Relaxed structures from a DFT study of the reaction SiHCl3* → SiHCl2* + Cl* on Si-terminated NbSi2(10-12) precovered with 16.3 F per nm²

They can include metastable forms and reference structures, such as a clean host or a free molecule. Learned potentials proposed many of the starting structures, and made any amorphous part.

A slab (F25Nb27Si60), relaxed in rev-vdW-DF2 with the first 45 atoms held:
112
Lattice="14.3393 0 0 -4.658 10.7008 0 0 0 25" pbc="T T F"
Si 10.837 1.617 6
Si 6.56 2.243 6.037
Si -0.275 5.184 6
Si 9.787 5.81 6.037
Si 2.952 8.751 6
Si -1.325 9.377 6.037
Si 13.782 0.504 6.487
Si 2.67 4.071 6.487
Si 5.897 7.638 6.487
Nb 8.364 0.541 6.881
Si 4.105 1.081 6.863
Nb 11.592 4.108 6.881
Si 7.332 4.648 6.863
Nb 0.479 7.674 6.881
Si 10.559 8.215 6.863
Nb 0.284 2.986 7.313
Nb 3.511 6.553 7.313
Nb 6.738 10.12 7.313
Nb 1.702 0.082 7.744
Nb 4.929 3.648 7.744
Nb 8.156 7.215 7.744
Si 9.119 3.031 7.763
Si -1.993 6.598 7.763
Si 1.234 10.165 7.763
Si 12.238 1.901 8.138
Si 1.126 5.468 8.138
Si 4.353 9.035 8.138
Si 6.803 2.023 8.588
Si 2.526 2.649 8.626
Si 10.03 5.59 8.588
Si 5.753 6.216 8.626
Si -1.082 9.157 8.588
Si 8.981 9.783 8.626
Si 9.748 0.911 9.076
Si -1.364 4.478 9.076
Si 1.863 8.045 9.076
Nb 4.331 0.947 9.47
Si 0.071 1.487 9.451
Nb 7.558 4.514 9.47
Si 3.298 5.054 9.451
Nb 10.785 8.081 9.47
Si 6.525 8.621 9.451
Nb 10.589 3.393 9.901
Nb -0.523 6.96 9.901
Nb 2.704 10.526 9.901
Nb 0.891 4.07 10.343
Si 8.332 6.994 10.323
Nb 4.09 7.618 10.27
Nb 11.988 0.483 10.352
Si 5.064 3.403 10.364
Si -2.77 10.563 10.368
Si 8.201 2.261 10.681
Si 11.413 5.888 10.779
Si 0.296 9.423 10.778
Si 5.946 6.018 11.119
Si 9.282 9.652 11.098
Si 4.908 9.997 11.07
Si 2.826 2.426 11.181
Si 12.828 3.099 11.248
Si 1.769 6.68 11.263
Si 5.747 1.229 11.591
Si -2.172 8.476 11.67
Si 8.959 4.806 11.78
Nb 0.383 1.407 11.927
Si 10.308 2.06 12.075
Nb 3.584 4.893 12.057
Si -0.825 5.535 12.115
Nb 6.814 8.434 12.06
Si 2.35 9.024 12.075
Nb 9.671 7.528 12.445
Nb 3.41 0.208 12.519
Nb 6.489 3.747 12.528
Nb 8.001 0.778 12.808
Si 1.198 4.362 12.937
Nb 11.228 4.398 12.929
Nb 0.028 7.966 12.916
Si 12.468 1.232 13.081
Si 7.486 6.158 13.136
Si 5.772 10.56 13.2
Si -3.9 10.074 13.515
F 3.782 6.87 13.555
F 0.692 2.885 13.688
F 5.168 4.905 13.688
F 8.198 8.651 13.661
Si 8.697 3.037 13.792
F 5.149 2.581 14.148
Si 3.587 3.203 14.101
Si 5.028 7.859 14.056
F 2.893 1.697 14.233
F -2.353 9.972 14.263
Si 1.013 6.134 14.547
Si 0.485 10.554 14.548
F 6.736 0.431 14.625
F -1.554 7.549 14.646
F 7.386 3.565 14.716
F 9.828 3.841 14.74
F 7.743 6.054 14.726
Si -2.745 6.375 14.695
F 10.261 7.388 14.666
F 4.1 9.044 14.704
F 12.379 3.631 14.905
F 0.78 8.973 14.96
F 9.696 10.136 14.959
Si 12.455 2.028 15.276
F 5.525 7.173 15.408
F 2.245 6.368 15.549
F 3.372 3.745 15.579
F -0.07 5.453 15.554
F 4.624 0.423 15.948
F 11.176 1.703 16.159
F -0.602 1.899 16.186
F 11.59 5.986 16.241
